Crystal  Space group  System  Method  Result
Fe5Ga2Ni  I4/mmm  -3% biaxial strain in the (100) plane, other dimensions held  r²SCAN+rVV10  electronic DOS in a window of about ±0.2 eV centered on the Fermi energy 0.487 states/eV per atom; spin polarisation of the electronic states near the Fermi level -65.06 %; maximum atom-resolved spin moment 2.608 μB; E_strained − E_unstrained 32.17 meV per atom; avg. in-plane stress (+ = tension) -15.86 GPa
PdTi5  Cmmm  -  DFT-HSE06  electronic DOS in a window of about ±0.2 eV centered on the Fermi energy 0.822 states/eV per atom
GaMgP  P4/nmm  -  DFT-HSE06  electronic DOS in a window of about ±0.2 eV centered on the Fermi energy 0.289 states/eV per atom; second-order elastic constant C11 83.36 GPa; second-order elastic constant C12 92.52 GPa; second-order elastic constant C13 20.74 GPa; second-order elastic constant C33 119.0 GPa; second-order elastic constant C44 35.94 GPa
La2Rh  Fm-3m  -  DFT-r2SCAN  electronic DOS in a window of about ±0.2 eV centered on the Fermi energy 0.990 states/eV per atom; ⟨vF⟩ 4.243 10⁵ m/s; second-order elastic constant C11 108.5 GPa; second-order elastic constant C12 33.06 GPa; second-order elastic constant C44 -9.32 GPa